Calculated properties

Q: What does PBEsol give for Si: silicon with 1 As, 1 F and 2 H added, and 2 Si removed, structure a40c29?
A: The energy from the start is -0.91 eV.